DFT results

compound & symmetry & case & theory & result \\
\hline
CsRbK$_4$P$_2$ & R-3m & - & r²SCAN+rVV10 & net moment 0.00 μB per atom \\
Li$_5$OCl$_3$ & P4/nmm & no spin & r2SCAN & bulk modulus 41 GPa \\